At the PBE+D3(BJ) level, Ga3 In1 S2 Se2 (P3m1) shows an a of 3.748 angstrom and a c-axis lattice parameter of 15.97 angstrom. At the HSE06@PBE level, a (11-20)-oriented surface of ordered Cd$_{0.5}$Zn$_{0.5}$Se (R3m) (6.2 Å thick film) shows an EA of 3.77 eV.